Q: What does LDA on r2SCAN+rVV10 geometries give for a shorted thin-film capacitor of wurtzite-structured ZnO(0001) with Ta-terminated TaN(111) as top and bottom electrodes (8 cation planes thick, rock-salt TaN strained to fit the film, single domain) (remark: the same calculation in r2SCAN+rVV10 missed its lab check; an interface reacted; sensitive to the k-mesh; carriers spilled into the film in r2SCAN+rVV10, so barriers and fields reflect a pinned band edge, not the interface; includes any change in the interface's bonding)?
A: The n-type SBH difference between polarization states (away from minus toward the electrode) is -0.01 eV.

Q: What does RPBE on r2SCAN+rVV10 geometries give for a short-circuited Co(0001)/wurtzite AlN(0001)/Co(0001) capacitor (8 cation planes thick, hcp Co strained to fit the film, abrupt single-domain model) (remark: the same calculation in r2SCAN+rVV10 missed its lab check; an electrode reconstructed; includes any change in the interface's bonding)?
A: The n-type SBH difference between polarization states (away from minus toward the electrode) is -0.11 eV.